First-principles data

Within r²SCAN+rVV10, the etch step H(g) → H (on the site's own Si), with the surface's Ge-Si parted (the first reaction of H• near the Si-Si back bond of (*Ge)(*Si)(*SiH)SiH; Ge in place of one of the site's Si neighbours) on Si(100)-(2×1) surface with every surface dimer terminated by one H per atom (1.18 nm² surface cell) is found to have an equilibrium length of the newly formed Si-H bond in the optimized product structure of 1.50 Å.